{"compound": "C4H4N8O2", "space_group": "P21/c", "method": "r²SCAN+D3(BJ)", "shortest distance from C to its first shell of neighbours [Å]": 1.074, "longest distance from C to its first shell of neighbours [Å]": 1.417}
{"compound": "C6H9NO4S", "space_group": "P21/c", "method": "HSE06+D3", "shortest distance from C to its first shell of neighbours [Å]": 1.078, "longest distance from C to its first shell of neighbours [Å]": 1.395}
{"compound": "C4S6", "space_group": "P21/c", "method": "r²SCAN+D3(BJ)", "shortest distance from C to its first shell of neighbours [Å]": 1.377, "longest distance from C to its first shell of neighbours [Å]": 1.762}
{"compound": "C4H6O2", "space_group": "P21/c", "method": "HSE06+D3", "shortest distance from C to its first shell of neighbours [Å]": 1.086, "longest distance from C to its first shell of neighbours [Å]": 1.504}